Simulation summary

Crystal & Space group & Method & Distance to the next valence band [eV] \\
\hline
Ba3BiP & Pnma & r2SCAN+rVV10 & 0.00 \\
C$_{13}$H$_{10}$N$_2$O$_8$ & P$\bar{1}$, triclinic & r2SCAN+rVV10 & 0.00 \\
CsUV3O11 & P21/c & r2SCAN+rVV10 & 0.00 \\
AcOF & R-3m & DFT-r2SCAN & 0.59 \\
mercury tetraborate & Pmn2$_1$, orthorhombic & DFT-r2SCAN & 0.00 \\
LaTe2O5Br & I4/mmm & r2SCAN+rVV10 & 0.01 \\
AlTlLi$_2$Se$_4$ & I$\bar{4}$, tetragonal & r2SCAN+rVV10 & 0.00 \\
Ca$_3$Ge$_2$As$_4$ & P2$_1$/c, monoclinic & DFT-r2SCAN & 0.19 \\
YKCs$_2$As$_2$ & Ibam, orthorhombic & r2SCAN+rVV10 & 0.14 \\
NbIrBa$_2$O$_6$ & Fm$\bar{3}$m, cubic & DFT-r2SCAN & 0.00 \\
ZrSmF$_7$ & P2$_1$, monoclinic & DFT-r2SCAN & 0.00 \\
AlMgF$_5$ & Immm, orthorhombic & DFT-r2SCAN & 0.31 \\
In$_2$CaP$_2$ & P6$_3$/mmc, hexagonal & DFT-r2SCAN & 0.89 \\
BeFr$_3$H$_5$ & I4/mcm, tetragonal & DFT-r2SCAN & 1.34 \\
aminophenazone & Cc, monoclinic & r2SCAN+rVV10 & 0.02 \\
Li3AgAt4 & I-42m & r2SCAN+rVV10 & 0.00 \\
MgCa$_3$Br$_2$Cl$_6$ & C2/m, monoclinic & r2SCAN+rVV10 & 0.02 \\
Mg$_2$Se$_3$O$_8$ & C2/c, monoclinic & DFT-r2SCAN & 0.00 \\
GaCdSbTe & R3m, rhombohedral & r2SCAN+rVV10 & 0.00 \\
pyrite-type platinum diphosphide & Pa$\bar{3}$, cubic & DFT-r2SCAN & 0.51 \\
CoLa$_4$Cl$_5$ & C2/m, monoclinic & r2SCAN+rVV10 & 0.21 \\
zinc sulphate & Pmn2$_1$, orthorhombic & DFT-r2SCAN & 0.00 \\
Cs$_2$GeF$_4$ & P2$_1$/m, monoclinic & DFT-r2SCAN & 0.00 \\
C$_9$H$_{17}$B$_{10}$NO & P$\bar{1}$, triclinic & r2SCAN+rVV10 & 0.01 \\
ZnNaRbBr$_4$ & P2$_1$/m, monoclinic & r2SCAN+rVV10 & 0.08 \\
AlSc$_3$Na$_4$S$_8$ & R$\bar{3}$m, rhombohedral & DFT-r2SCAN & 0.00 \\
C$_{15}$H$_{16}$O$_2$S & P$\bar{1}$, triclinic & r2SCAN+rVV10 & 0.22 \\
FeSb$_4$ & C222$_1$, orthorhombic & DFT-r2SCAN & 0.14 \\
GaCdBr$_5$ & C2/c, monoclinic & r2SCAN+rVV10 & 0.00 \\
InF$_2$ & C2/c, monoclinic & DFT-r2SCAN & 1.74 \\
Y$_4$Te$_3$S$_4$ & C2/m, monoclinic & r2SCAN+rVV10 & 0.16 \\
BiThNSe2 & P4/nmm & r2SCAN+rVV10 & 0.00 \\